With PBEsol on HSE06 geometries, we obtain for O on As's site with added H (charge +2; 3.0 Å into the In0.5Ga0.5As from the interface; nearest its centre are H at 0.5 Å, O at 0.5 Å and Ga at 2.1 Å) in a stack of Al2O3 on the As-terminated In0.5Ga0.5As(001) surface (remark: atoms' shifts narrowly missed their lab check; one small model of the interface; the alloy is an ordered stand-in) an initial-state In 3d binding energy shift due to the defect, for a single atom 3.9 Å from the defect centre of 0.35 eV, a defect-induced ΔEB(As 3d) (initial state, averaged over 3 atoms 4.0 Å from the defect center) of 0.31 eV, an initial-state Ga 2p binding energy shift due to the defect, for a single atom 4.1 Å from the defect centre of 0.31 eV, an initial-state In 3d binding energy shift due to the defect, for a single atom 4.2 Å from the defect centre of 0.72 eV, an initial-state O 1s binding energy shift due to the defect, for a single atom 4.2 Å from the defect centre of 0.28 eV and an initial-state Al 2p binding energy shift due to the defect, for a single atom 4.4 Å from the defect centre of 0.24 eV.